Simulation summary

Os incorporated on the Ga sublattice in zinc-blende gallium arsenide (energetically preferred configuration in each charge state) was studied in DD-r2SCAN, where its isotropic elastic dipole in charge state +1 with the Fermi level at the VBM (positive for lattice expansion) equals -0.6 eV.